Computed values

MgNi₆ZnN₂ (Fm3̄m) / r2SCAN (remark: metallic, and in good metals electrons carry most of the heat) / Pugh's ductility index (B/G): 2.79 / speed of sound (longitudinal): 6.35 km s⁻¹ / transverse sound velocity: 3.13 km s⁻¹ / mean sound speed: 3.51 km s⁻¹ / Debye temperature T_D: 477 K / glass limit of κ_lat: 1.5 W/m·K